DFT results

Q: What does ωB97M-V//ωB97X-D3(BJ) give for the gas-phase dissociation Zr(SiMe3)Cl3⁺ → ZrCl3 + SiMe3⁺ (remark: not checked against measurements)?
A: The ΔE of dissociation at 0 K is 0.58 eV.

Task: estimate the ωB97M-V//ωB97X-D3(BJ) result for the Br⁻ + MnOBr dissociation channel of isolated MnOBr2⁻ (remark: not checked against measurements; spin-contaminated).
Answer: ΔE of dissociation at 0 K 2.56 eV

Q: What does ωB97M-V//ωB97X-D3(BJ) give for the gas-phase dissociation TaCl4(OMe)⁻ → TaCl4⁻ + OCH3 (remark: not checked against measurements; a ground state's spin is unsure)?
A: The ΔE of dissociation at 0 K is 4.29 eV.

Q: What does ωB97M-V//ωB97X-D3(BJ) give for the gas-phase dissociation HfCp(OH)2⁺ → Hf(OH)2⁺ + Cp (remark: not checked against measurements)?
A: The ΔE of dissociation at 0 K is 5.00 eV.

Task: estimate the ωB97M-V//ωB97X-D3(BJ) result for the gas-phase dissociation PhCF3⁺ → C7H4F3 (SMILES FC(F)(F)c1[c]cccc1) + H⁺ (parent molecule: trifluoromethylbenzene) (remark: not checked against measurements).
Answer: ΔE of dissociation at 0 K 8.82 eV

Task: estimate the ωB97M-V//ωB97X-D3(BJ) result for the gas-phase dissociation CrBr2⁻ → CrBr⁻ + Br (remark: not checked against measurements; a ground state's spin is unsure).
Answer: ΔE of dissociation at 0 K 4.69 eV

Task: estimate the ωB97M-V//ωB97X-D3(BJ) result for the O⁻ + MoCl2 dissociation channel of isolated MoOCl2⁻ (remark: not checked against measurements; unsure, as CCSD(T) disagrees).
Answer: ΔE of dissociation at 0 K 7.26 eV

Task: estimate the ωB97M-V//ωB97X-D3(BJ) result for the gas-phase dissociation CoH⁺ → Co + H⁺ (remark: not checked against measurements; the double hybrid and the other functionals disagree).
Answer: ΔE of dissociation at 0 K 8.21 eV

Task: estimate the ωB97M-V//ωB97X-D3(BJ) result for the gas-phase dissociation CFClI2⁺ (rearranged) → CClI2⁺ + F (remark: not checked against measurements).
Answer: ΔE of dissociation at 0 K 2.65 eV

Q: What does ωB97M-V//ωB97X-D3(BJ) give for the gas-phase dissociation ZrBr3⁻ → ZrBr2 + Br⁻ (remark: not checked against measurements; a ground state's spin is unsure)?
A: The ΔE of dissociation at 0 K is 2.80 eV.

Q: What does ωB97M-V//ωB97X-D3(BJ) give for the gas-phase fragmentation Ag(OH)⁺ → OH⁺ + Ag (remark: not checked against measurements)?
A: The ΔE of dissociation at 0 K is 6.62 eV.

Q: What does ωB97M-V//ωB97X-D3(BJ) give for the IrI + CO⁺ product channel in the gas-phase dissociation of IrI(CO)⁺ (remark: not checked against measurements)?
A: The ΔE of dissociation at 0 K is 7.69 eV.